Crystal; Case; Theory; Remark; Result
amorphous In-Zn oxide (In:Zn = 2:1); "In atom (bonded to 5 O; 3.60 Å from the defect) at an O vacancy (charge +2; the missing O was bonded to 3 In; nearest metals In at 2.3 Å, In at 2.3 Å, In at 2.4 Å, Zn at 3.1 Å and In at 3.6 Å)"; r2SCAN meta-GGA; "such values missed their lab check, which had only other elements; a learned potential made the glass"; "nuclear quadrupole interaction constant C_Q(¹¹⁵In) 232 MHz; electric field gradient asymmetry parameter 0.86"
In2O3 (amorphous); "In atom (neighbours O at 2.11, 2.12, 2.12 and 2.13 Å; H at 2.05 Å; nearest metal In at 3.27 Å; 2.05 Å from the defect) at interstitial H (charge -1; as H on metal; nearest metals In at 2.0 Å, In at 2.1 Å, In at 2.4 Å, In at 2.8 Å and In at 3.3 Å)"; LAK on r2SCAN geometries; "such values missed their lab check, which had only other elements; a learned potential made the glass; usually not the lowest form at this charge"; "nuclear quadrupole interaction constant C_Q(¹¹⁵In) 285 MHz; electric field gradient asymmetry parameter 0.28"
amorphous In-Ga-Zn oxide (In:Ga:Zn = 4:1:1); "In atom (bonded to 5 O; 3.96 Å from the defect) at an O vacancy (charge +2; the missing O was bonded to 2 In and 1 Zn; nearest metals Zn at 1.9 Å, In at 1.9 Å, In at 2.3 Å, In at 3.1 Å and In at 3.2 Å)"; HSE06 on r2SCAN geometries; "such values missed their lab check, which had only other elements; a learned potential made the glass; the sign means little, as η is near 1"; nuclear quadrupole interaction constant C_Q(¹¹⁵In) -223 MHz
amorphous In-Ga-Zn oxide (In:Ga:Zn = 5:1:6); "In atom (bonded to 5 O; 3.18 Å from the defect) at an O vacancy holding one H (charge -1; as H on metal; the missing O was bonded to 3 In and 1 Zn; nearest metals Zn at 1.7 Å, In at 1.9 Å, In at 2.7 Å, Zn at 3.1 Å and In at 3.2 Å)"; r2SCAN meta-GGA; "such values missed their lab check, which had only other elements; a learned potential made the glass; metals trap two of the electrons, and in HSE06 such forms are almost never as stable as charge +1"; "nuclear quadrupole interaction constant C_Q(¹¹⁵In) -187 MHz; electric field gradient asymmetry parameter 0.77"
amorphous oxide with a metal composition of In:Ga:Zn = 3:1:1; "In atom (bonded to 6 O; to 5 O without the defect; 2.64 Å from the defect) at interstitial H (charge +1; as a hydroxyl; nearest metals Zn at 2.3 Å, In at 2.6 Å, In at 2.6 Å, In at 2.6 Å and In at 3.0 Å)"; LAK on r2SCAN geometries; "such values missed their lab check, which had only other elements; a learned potential made the glass; the structure isn't a minimum in HSE06; includes a lasting rearrangement of the glass"; nuclear quadrupole interaction constant C_Q(¹¹⁵In) -123 MHz
amorphous InGaO_x (In/Ga = 2/1); In atom (bonded to 6 O at 2.11 to 2.29 Å), defect-free quenched configuration #6; r2SCAN meta-GGA; "such values missed their lab check, which had only other elements; a learned potential made the glass"; "nuclear quadrupole interaction constant C_Q(¹¹⁵In) -205 MHz; electric field gradient asymmetry parameter 0.50"
amorphous In-Ga-Zn oxide (In:Ga:Zn = 2:3:1); "In atom (bonded to 4 O and 1 H; to 5 O without the defect; 1.93 Å from the defect) at an O vacancy holding two H (charge +2; as one H on metal and a hydroxyl; the missing O was bonded to 1 In and 2 Ga; nearest metals Ga at 1.9 Å, In at 1.9 Å, Ga at 3.1 Å, Ga at 3.2 Å and Ga at 3.6 Å)"; r2SCAN meta-GGA; "such values missed their lab check, which had only other elements; a learned potential made the glass; includes a lasting rearrangement of the glass"; "nuclear quadrupole interaction constant C_Q(¹¹⁵In) 220 MHz; electric field gradient asymmetry parameter 0.51"
amorphous oxide with a metal composition of In:Ga:Zn = 1:2:1; "In atom (bonded to 6 O; 2.61 Å from the defect) at interstitial H (charge +1; as a hydroxyl; nearest metals Ga at 2.3 Å, In at 2.6 Å, Ga at 2.8 Å, Ga at 2.8 Å and Ga at 2.9 Å)"; r2SCAN meta-GGA; "such values missed their lab check, which had only other elements; a learned potential made the glass"; "nuclear quadrupole interaction constant C_Q(¹¹⁵In) 176 MHz; electric field gradient asymmetry parameter 0.08"
amorphous In-Ga-Zn oxide (In:Ga:Zn = 10:1:1); In atom (bonded to 5 O at 2.12 to 2.25 Å), defect-free, quenched sample 5; HSE06 on r2SCAN geometries; "such values missed their lab check, which had only other elements; a learned potential made the glass"; nuclear quadrupole interaction constant C_Q(¹¹⁵In) -146 MHz
amorphous InZnO_x (In/Zn = 5/1); "In atom (bonded to 5 O; 2.52 Å from the defect) at an O vacancy holding two H (charge +2; as one H on metal and a hydroxyl; the missing O was bonded to 2 In and 1 Zn; nearest metals Zn at 1.8 Å, In at 2.2 Å, In at 2.5 Å, In at 3.4 Å and In at 3.4 Å)"; HSE06 on r2SCAN geometries; "such values missed their lab check, which had only other elements; a learned potential made the glass"; nuclear quadrupole interaction constant C_Q(¹¹⁵In) -275 MHz
amorphous oxide with a metal composition of In:Ga:Zn = 3:2:1; In atom (bonded to 5 O at 2.09 to 2.23 Å), defect-free quenched configuration #6; HSE06 on r2SCAN geometries; "such values missed their lab check, which had only other elements; a learned potential made the glass"; nuclear quadrupole interaction constant C_Q(¹¹⁵In) -198 MHz
amorphous In-Ga oxide (In:Ga = 3:1); "In atom (bonded to 5 O; to 4 O without the defect; 2.99 Å from the defect) at interstitial H (charge -1; as a hydroxyl; nearest metals In at 2.6 Å, In at 2.6 Å, In at 3.0 Å, In at 3.0 Å and Ga at 3.2 Å)"; r2SCAN meta-GGA; "such values missed their lab check, which had only other elements; a learned potential made the glass; it may ionize in a larger cell; metals trap two of the electrons, and in HSE06 such forms are almost never as stable as charge +1; includes a lasting rearrangement of the glass"; "nuclear quadrupole interaction constant C_Q(¹¹⁵In) 307 MHz; electric field gradient asymmetry parameter 0.43"
InGaZnO4 (amorphous); "In atom (bonded to 6 O; to 5 O without the defect; 3.81 Å from the defect) at an O vacancy holding one H (charge -1; as H on metal; the missing O was bonded to 1 In, 1 Ga and 1 Zn; nearest metals Zn at 1.7 Å, In at 1.9 Å, Ga at 2.3 Å, Ga at 2.6 Å and Ga at 3.1 Å)"; r2SCAN meta-GGA; "such values missed their lab check, which had only other elements; a learned potential made the glass; it may ionize in a larger cell; metals trap two of the electrons, and in HSE06 such forms are almost never as stable as charge +1"; "nuclear quadrupole interaction constant C_Q(¹¹⁵In) 205 MHz; electric field gradient asymmetry parameter 0.42"
amorphous InGaO_x (In/Ga = 1/2); In atom (bonded to 6 O at 2.09 to 2.30 Å), defect-free quenched configuration #6; r2SCAN meta-GGA; "such values missed their lab check, which had only other elements; a learned potential made the glass"; "nuclear quadrupole interaction constant C_Q(¹¹⁵In) 109 MHz; electric field gradient asymmetry parameter 0.73"
amorphous oxide with a metal composition of In:Ga:Zn = 1:3:6; "In atom (bonded to 5 O and 1 H; to 5 O without the defect; 1.91 Å from the defect) at an O vacancy holding two H (charge 0; as two H on metals; the missing O was bonded to 1 Ga and 3 Zn; nearest metals Ga at 1.6 Å, Zn at 2.1 Å, Zn at 2.2 Å, Zn at 2.7 Å and Zn at 3.4 Å)"; LAK on r2SCAN geometries; "such values missed their lab check, which had only other elements; a learned potential made the glass; the sign means little, as η is near 1"; nuclear quadrupole interaction constant C_Q(¹¹⁵In) 120 MHz
amorphous oxide with a metal composition of In:Ga:Zn = 2:1:3; "In atom (bonded to 5 O; to 6 O without the defect; 2.50 Å from the defect) at an O vacancy (charge 0; the missing O was bonded to 2 In and 2 Zn; nearest metals Zn at 1.4 Å, In at 1.8 Å, Zn at 1.9 Å, In at 2.5 Å and In at 3.5 Å)"; LAK on r2SCAN geometries; "such values missed their lab check, which had only other elements; a learned potential made the glass"; nuclear quadrupole interaction constant C_Q(¹¹⁵In) 159 MHz
amorphous In-Ga-Zn oxide (In:Ga:Zn = 3:1:2); "In atom (bonded to 5 O; 2.69 Å from the defect) at interstitial H (charge -1; as a hydroxyl; nearest metals Ga at 2.4 Å, Ga at 2.5 Å, In at 2.6 Å, In at 2.7 Å and Zn at 3.2 Å)"; HSE06 on r2SCAN geometries; "such values missed their lab check, which had only other elements; a learned potential made the glass; it may ionize in a larger cell; metals trap two of the electrons, and in HSE06 such forms are almost never as stable as charge +1; the sign means little, as η is near 1"; nuclear quadrupole interaction constant C_Q(¹¹⁵In) 216 MHz
amorphous InGaO_x (In/Ga = 1/5); "In atom (with a share of the trapped electrons; neighbours O at 2.24, 2.25, 2.27 and 2.28 Å; nearest metal In at 2.95 Å; 5.06 Å from the defect) at interstitial H (charge -1; as a hydroxyl; nearest metals Ga at 2.4 Å, Ga at 2.7 Å, In at 2.7 Å, Ga at 2.8 Å and In at 3.2 Å)"; LAK on r2SCAN geometries; "such values missed their lab check, which had only other elements; a learned potential made the glass; it may ionize in a larger cell; metals trap two of the electrons, and in HSE06 such forms are almost never as stable as charge +1"; "nuclear quadrupole interaction constant C_Q(¹¹⁵In) 336 MHz; electric field gradient asymmetry parameter 0.73"
amorphous InZnO_x (In/Zn = 1/1); "In atom (bonded to 5 O; 2.62 Å from the defect) at interstitial H (charge -1; as a hydroxyl; nearest metals In at 2.6 Å, In at 2.7 Å, In at 3.2 Å, In at 3.2 Å and In at 3.4 Å)"; HSE06 on r2SCAN geometries; "such values missed their lab check, which had only other elements; a learned potential made the glass; it may ionize in a larger cell; metals trap two of the electrons, and in HSE06 such forms are almost never as stable as charge +1"; nuclear quadrupole interaction constant C_Q(¹¹⁵In) -158 MHz
amorphous InZnO_x (In/Zn = 1/2); In atom (bonded to 5 O at 2.08 to 2.30 Å), defect-free quenched configuration #4; HSE06 on r2SCAN geometries; "such values missed their lab check, which had only other elements; a learned potential made the glass"; nuclear quadrupole interaction constant C_Q(¹¹⁵In) -158 MHz
amorphous oxide with a metal composition of In:Ga:Zn = 1:4:1; "In atom (bonded to 6 O; 2.67 Å from the defect) at interstitial H (charge +1; as a hydroxyl; nearest metals Ga at 2.3 Å, Ga at 2.6 Å, In at 2.7 Å, Zn at 3.0 Å and Ga at 3.2 Å)"; LAK on r2SCAN geometries; "such values missed their lab check, which had only other elements; a learned potential made the glass"; nuclear quadrupole interaction constant C_Q(¹¹⁵In) 155 MHz
amorphous InGaO_x (In/Ga = 1/1); "In atom (bonded to 5 O; 3.90 Å from the defect) at an O vacancy with one H 2.6 Å away (charge -1; as H on metal; the missing O was bonded to 2 In and 1 Ga; the metals nearest to the vacant site are Ga at 1.6 Å, In at 1.9 Å, In at 2.0 Å, Ga at 3.6 Å and In at 3.7 Å)"; LAK on r2SCAN geometries; "such values missed their lab check, which had only other elements; a learned potential made the glass; metals trap two of the electrons, and in HSE06 such forms are almost never as stable as charge +1"; nuclear quadrupole interaction constant C_Q(¹¹⁵In) -156 MHz
amorphous oxide with a metal composition of In:Ga:Zn = 1:1:4; In atom (bonded to 6 O at 2.10 to 2.37 Å), defect-free quenched configuration #6; HSE06 on r2SCAN geometries; "such values missed their lab check, which had only other elements; a learned potential made the glass"; nuclear quadrupole interaction constant C_Q(¹¹⁵In) 176 MHz
amorphous InZnO_x (In/Zn = 1/5); "In atom (bonded to 6 O; 2.68 Å from the defect) at an O vacancy holding two H (charge +2; as one H on metal and a hydroxyl; the missing O was bonded to 2 In and 2 Zn; nearest metals Zn at 1.8 Å, In at 2.4 Å, In at 2.4 Å, Zn at 2.8 Å and Zn at 3.6 Å)"; r2SCAN meta-GGA; "such values missed their lab check, which had only other elements; a learned potential made the glass; the sign means little, as η is near 1"; "nuclear quadrupole interaction constant C_Q(¹¹⁵In) 185 MHz; electric field gradient asymmetry parameter 1"